{"formula": "ordered GeS₀.₂₅Se₀.₂₅Te₀.₅", "sg": "Cm", "xc": "PBEsol", "minimum interatomic distance [Å]": 2.423}